Calculated properties

- gaseous CF3OCF3, name: bis(trifluoromethyl) ether: ωB97M-V without VV10//ωB97X-D3(BJ) dipole moment μ 0.02 D, isotropic static electronic polarizability 5.50 Å3
- gaseous Pt(PMe3)4: PBE0-D3(BJ) μ 0.00 D, energy of the highest-lying occupied molecular orbital -4.53 eV, theoretical HOMO-LUMO energy gap 4.20 eV, ZPE 1198.7 kJ mol⁻¹, entropy at 298 K and standard pressure 787 J/(mol K), harmonic ν̃ of the most intense IR band 946 cm-1
- gaseous SnMe3(NSi2H6), name: (disilylamido)trimethyltin: ωB97M-V without VV10//ωB97X-D3(BJ) dipole moment μ 2.38 D
- single gas-phase pair of neutral O and Zn atoms, for the lowest state found, signed by the polarity of the zinc end: scalar-relativistic r2SCAN μ(R = 1.5 Å) 4.83 D, μ(R = 1.6 Å) 5.18 D